Computed values

compound & symmetry & case & method & remark & O vacancy migration barrier for 3D diffusion (HSE06) [eV] \\
\hline
Ba3NiO4 & R-3 & - & a search for hops corrected in HSE06 (with a learned potential, which alone relaxed some or all structures) & here with no correction for the supercell's size & 1.27 \\
La7MgMn4Fe3O24 & R3 & ion: O, by: vacancy, directions: 3 & a search for hops corrected in HSE06 (with a learned potential, which alone relaxed some or all structures) & here with no correction for the supercell's size & 0.68 \\
HfVO3 & R-3 & ion: O, by: vacancy, directions: 3 & HSE06 (on a learned potential's structures, which DFT didn't relax again where its forces were small, with any size correction from that potential's own relaxations, and in HSE06's lattice) & here with no correction for the supercell's size & 1.55 \\
La$_{6}$IrO$_{12}$ & R$\bar{3}$ & - & a search for hops corrected in HSE06 (with a learned potential, which alone relaxed some or all structures) & - & 0.70 \\
bixbyite aluminium oxide & Ia$\bar{3}$ & ion: O, by: vacancy, directions: 3 & a search for hops corrected in HSE06 (with a learned potential, which alone relaxed some or all structures) & - & 0.68 \\
NiHfO$_{3}$ & R3c & ion: O, by: vacancy, directions: 3 & HSE06 (on a learned potential's structures, which DFT didn't relax again where its forces were small, with any size correction from that potential's own relaxations, and in HSE06's lattice) & here with no correction for the supercell's size & 0.96 \\
AgAlO$_{2}$ (silver aluminum oxide) & Pna2$_{1}$ & - & HSE06 (on a learned potential's structures, which DFT didn't relax again where its forces were small, with any size correction from that potential's own relaxations, and in HSE06's lattice) & here with no correction for the supercell's size & 1.74 \\